Computed values

Formula  System  Functional  Remark  Energy of the transition state relative to the neutral site alone and a free H atom [eV]  Energy of the final state relative to the neutral site alone and a free H atom [eV]
O vacancy near the interface of amorphous SiO2 on one-layer MoS2  4.5 Å into the amorphous SiO2 from interface 1, total charge 0, reaction: Si-Si + a free H atom → Si• + H-Si, or a bridge of H  LC-ωPBE  one path at one site in one model; may include a change elsewhere in the stack; not checked against measurements  0.14  -0.66